Task: estimate the optB86b-vdW result for the Nb-Mo compound Nb7Mo (space group P4/mmm).
Answer: density of states within about 0.2 eV of the Fermi energy 1.303 states/eV per atom

Task: estimate the PBEsol result for Nb2C (space group P-3m1) (+2% biaxial strain in the (11-20) plane, other dimensions held).
Answer: density of states within about 0.2 eV of the Fermi energy 0.488 states/eV per atom, mean carrier speed at the Fermi energy 2.772 10⁵ m/s, ΔE vs. the undeformed cell 18.10 meV/atom and ⟨σ∥⟩ (tension positive) 10.04 GPa